DFT results

We ran r2SCAN + T-matrix and Boltzmann transport on magnesium substituting for gallium in 3C-gallium phosphide (q = -1, no scattering by free electrons or holes) (remark: this method missed its lab check on dopants that give free carriers; the defect's scattering is probably a little low) and found that its κ_L at 300 K with 1 × 10¹⁷ defects/cm³ is 104 W/m-K, its phonon heat conductivity for 1 × 10¹⁸ defects per cubic centimetre at 300 K is 103 W/m-K, its lattice heat conductivity for 1 × 10¹⁹ defects per cubic centimeter at 300 K is 94.5 W/m-K, its lattice thermal conductivity (LTC) with 1 × 10^20 defects/cm^3 at T = 300 K is 59.6 W/m-K and its lattice thermal conductivity κ_L (300 K, 1e21 defects/cm³) is 23.8 W/m-K.
When the gas-phase dissociation GaMe2(OH) → GaMe(OH) + CH3 is calculated with CCSD(T)//ωB97X-D3(BJ) (remark: not checked against measurements), the energy required to break the bond at T = 0 K is 3.21 eV.
We ran DD-PBE0 on HSE06 geometries on a carbon interstitial neighboring a substitutional indium atom in diamond cubic silicon (charge 0, spin 1/2, about Cs symmetry, nucleus: Si with 1 C at 1.81 Å and 3 Si at 2.33 to 2.39 Å, 1.81 Å from the atom with the most spin) (remark: sensitive to the k-mesh) and found that its Voronoi spin population of the atom is 0.021 electrons.
We ran scalar-relativistic PBE0 on the isolated neutral Ne–Sn diatomic system (ΔE = E_pair − ΣE_atom, lowest electronic state identified) (remark: not checked against measurements) and found that its energy relative to the separated atoms at R = 1.1 Å is 55.38 eV, its energy relative to the separated atoms at R = 1.2 Å is 34.70 eV, its energy relative to the separated atoms at R = 1.3 Å is 21.93 eV, its energy relative to the separated atoms at R = 1.4 Å is 14.03 eV, its energy relative to the separated atoms at R = 1.5 Å is 9.090 eV and its energy relative to the separated atoms at R = 1.6 Å is 5.970 eV.
When the reaction SiCl2F2* → SiCl2F* + F* on Si-terminated C49-TiSi2(021) (axes a < c < b) is calculated with harmonic transition-state theory on RPBE//rev-vdW-DF2, the 300 °C reverse rate constant per site at unit coverages, log10(k/s⁻¹) is 1.4 and the log10 of the reaction probability per incident gas molecule at 300 °C is -15.5.
We ran RPBE on V_Al on the Al-terminated (210) surface of CsCl-type RhAl (bulk-terminated, minimum-surface-energy termination) (remark: not checked against measurements) and found that its E_form^eff (T = 300 °C, vs. bulk crystal at exact stoichiometry) is 0.30 eV.
When a vacancy of Zr next to interstitial H in monoclinic ZrO2 [P21/c] (charge -3) is calculated with DFT (r2SCAN) (remark: such values missed their lab check), the defect-induced change in the 1s binding energy of one oxygen atom 3.1 Å from the center of the defect (initial-state model, relative to the perfect crystal) is -0.96 eV, the initial-state E_B(defective) − E_B(pristine) for O 1s, averaged over 2 atoms 3.4 Å from the defect center is -0.41 eV and the defect-induced change in the 1s binding energy of one oxygen atom 3.8 Å from the center of the defect (initial-state model, relative to the perfect crystal) is -0.36 eV.
We ran DFT (r2SCAN) on C40 niobium disilicide (remark: not checked against measurements) and found that its λ_e-ph is 0.370, its a-axis transport EPC constant is 0.372, its transport electron-phonon coupling strength λ_tr for current along c is 0.332 and its logarithmic mean phonon energy, ω_log is 28.1 meV.
When a C atom (bonded to 2 H, C and Al, and to Hf of the surface) of intact adsorbed AlEt3 on OH-terminated m-HfO2(-111) (terminal OH: 2.3 nm⁻², bridging OH: 2.3 nm⁻²) (adsorbate coverage of 0.76 per nm²) is calculated with PBEsol ΔSCF on r2SCAN+rVV10 geometries (remark: not checked against measurements; a bond of the surface opens), the C 1s BE shift from C bound to 2 H, C and Al in gas-phase TEAl is -0.72 eV.
We ran transition-state theory on r2SCAN+rVV10 on MoO2Cl2 adsorbed on a full inhibitor layer of butanethiol (bound by BuSH + OH* → C4H9S* + H2O; 3.1 per nm²) on amorphous Ta2O5 film surface with an areal OH density of 4.7/nm² (A = 1.27 nm², P = 10 Pa) (remark: not checked against measurements; one patch of a glass that a learned potential made; the slab has a lower form; with estimated vibrations) and found that its log10 θ_eq of the intact molecule at 400 °C, neglecting reactions is -7.4.
When a Si dangling bond (backed by three O) near the interface of SiO2 on Si(001) under 1.5% biaxial tension (3.6 Å into the amorphous SiO2 from interface 2, total charge 0, reaction: Si• + H2 → Si-H + H) is calculated with HISS (remark: one path at one site in one model; the same calculation in HSE06 missed its lab check), the energy change from the isolated neutral dangling bond and gaseous H2 to the initial state is 0.01 eV, the E_TS relative to neutral DB + H2(g) is 0.48 eV, the relative energy of the final state (zero: separated neutral dangling bond and H2 gas molecule) is 0.25 eV and the ΔE of reaction, isolated reactants to isolated products is 0.23 eV.
We ran RPBE//rev-vdW-DF2 on the elementary step SiCl2F* → SiClF* + Cl* on the Si-terminated (011) surface of PtSi (axes b < a < c) (remark: not checked against measurements) and found that its reaction energy with each species adsorbed separately is -0.18 eV.
When the Langmuir–Hinshelwood step NH3* + F* → NH2* + HF* on the Si-terminated (10-11) plane of hexagonal-phase MoSi2 is calculated with harmonic transition-state theory on RPBE//rev-vdW-DF2, the log10 of the forward rate coefficient in s⁻¹ per surface site at 200 °C, for unit coverages of the reactants is 0.8, the log10 of the forward rate coefficient in s⁻¹ per surface site at 300 °C, for unit coverages of the reactants is 2.8, the log10 of the forward rate coefficient in s⁻¹ per surface site at 400 °C, for unit coverages of the reactants is 4.3 and the 300 °C reverse rate constant per site at unit coverages, log10(k/s⁻¹) is 7.1.
We ran r2SCAN+rVV10 on the band of the symmetric N-H stretch of weakly hydrogen-bonded NH2 bonded to Al (3 modes per cell) at the reacting site before the step N-H* + Hf(NEtMe)4 → N-Hf(NEtMe)3* + HNEtMe on AlN(10-10), with one NH2 on each top Al and one H on each top N (0.9 nm² cell) (remark: not checked against measurements) and found that its infrared intensity per cell for polarization perpendicular to the surface is 0.6 km/mol.
When the gas-to-solid reaction forming one Mo(s) from MoI4(g) and 4/3 SiH3CH3(g), with 4/3 SiI3CH3(g) and 2 H2(g) as by-products is calculated with r2SCAN+rVV10//rev-vdW-DF2 (remark: this method missed its lab check, putting depositions too far uphill), the reaction energy from total electronic energies is -1.70 eV, the reaction free energy at 200 °C with each gas at 1 bar is -2.07 eV, the reaction free energy at 300 °C with each gas at 1 bar is -2.14 eV and the reaction free energy at 400 °C with each gas at 1 bar is -2.21 eV.
When dissociative electron ionisation of an isolated IrI(CO)2 molecule into Ir(CO)2⁺, atomic iodine and 2 outgoing electrons is calculated with CCSD(T)//ωB97X-D3(BJ) (remark: not checked against measurements; a ground state's spin is unsure), the E_th (thermochemical, 0 K) is 11.26 eV.